With PET-OMat-S (machine-learned potential), we obtain for Pd2In2Bi [P3m1] a lowest ω_opt(Γ) (< 0 if imaginary) of 35.19 1/cm.
Calculations on Pd3Nb2Se8 [Pbam] with DFT (PBE) yield a V/N of 24 Å³/atom.